Calculated properties

| crystal | space group | case | functional | remark | result |
|---|---|---|---|---|---|
| CaF2 | Fm-3m | uniaxial [001] strain of -1% | PBE+D3(BJ) | - | E_strain 0.785 meV/atom; applied uniaxial stress (σ > 0 for tension) -1.422 GPa |
| SiO2 | Pccn | under biaxial strain of -0.8% in the (100) plane | Tersoff (force field) | - | E_strain 0.751 meV/atom; direction-averaged in-plane stress σip (positive for tension) -0.991 GPa |
| BiSbTe2 | P3m1 | under biaxial strain of -1.2% in the (0001) plane | SevenNet-l3i5+D3(BJ) (machine-learned potential) | - | E_strain 1.414 meV/atom; direction-averaged in-plane stress σip (positive for tension) -0.583 GPa |
| tetragonal PbO | - | under biaxial strain of -1.5% in the (001) plane | rVV10 | - | E_strain 3.220 meV/atom; direction-averaged in-plane stress σip (positive for tension) -1.624 GPa |
| MnO | R-3m | uniaxial [11-20] strain of +1% | rigid-ion Morse (force field) | doubtful | E_strain 0.638 meV/atom; applied uniaxial stress (σ > 0 for tension) 1.857 GPa |
| Sn6SSe3Te2 | C2/m | under biaxial strain of +2.4% in the (001) plane | PBEsol | - | E_strain 7.761 meV/atom; direction-averaged in-plane stress σip (positive for tension) 1.822 GPa |
| InGaAl4P6 | C222 | uniaxial [010] strain of -0.75% | GFN1-xTB (tight binding) | - | E_strain 0.239 meV/atom; applied uniaxial stress (σ > 0 for tension) -0.451 GPa |
| AlIn3O6 | R3 | under biaxial strain of -0.8% in the (11-20) plane | SevenNet-l3i5 (machine-learned potential) | - | E_strain 1.254 meV/atom; direction-averaged in-plane stress σip (positive for tension) -2.124 GPa |
| Sc3In2N5 | C2/m | uniaxial [001] strain of -2.25% | PBE | - | E_strain 6.567 meV/atom; applied uniaxial stress (σ > 0 for tension) -7.467 GPa |
| cubic SrTiO3 | Pm-3m | +1% biaxial strain in the (001) plane, other dimensions held | rigid-ion Morse (force field) | - | E_strain 2.765 meV/atom; direction-averaged in-plane stress σip (positive for tension) 3.572 GPa |
| Ni3Pb2S2 | R-3m | +1.5% biaxial strain in the (0001) plane | SevenNet-l3i5 (machine-learned potential) | - | E_strain 1.884 meV/atom; direction-averaged in-plane stress σip (positive for tension) 1.081 GPa |
| Cd8S4Se3Te | Pm | uniaxial [001] strain of -1% | PBE | - | E_strain 0.495 meV/atom; applied uniaxial stress (σ > 0 for tension) -0.556 GPa |
| TlSbPF | R3m | uniaxial [1-100] strain of +1.5% | rev-vdW-DF2 | - | E_strain 0.697 meV/atom; applied uniaxial stress (σ > 0 for tension) 0.565 GPa |
| BiTeCl | - | ultrathin sheet, uniaxially strained by +1.6% along a shortest lattice vector, transverse dimensions unchanged | SCAN | - | E_strain 0.889 meV/atom; uniaxial stress (tension positive) 0.424 N/m |
| Sc4InN5 | R-3m | -1.5% biaxial strain in the (0001) plane | PBEsol | - | E_strain 8.124 meV/atom; direction-averaged in-plane stress σip (positive for tension) -7.504 GPa |
| cubic LaAlO3 | Pm-3m | under biaxial strain of +1.2% in the (111) plane | PBEsol | - | E_strain 4.184 meV/atom; direction-averaged in-plane stress σip (positive for tension) 5.418 GPa |